Calculated properties

With rVV10, we obtain for a neutral Te-site vacancy (next to 3 Nb) in NbMoTe4 (space group P-6m2, hexagonal) (simulation box of 24 atoms) an average outward displacement of the defect's nearest neighbors of 0.292 Å and a maximum atomic displacement in the host lattice of 0.593 Å.

Calculations on neutral H at an interstitial site in PtTl2 (space group I4/mcm, tetragonal) (supercell of 24 atoms, under thallium-rich conditions) with PBE yield a defect formation enthalpy ΔHf of 0.4 eV.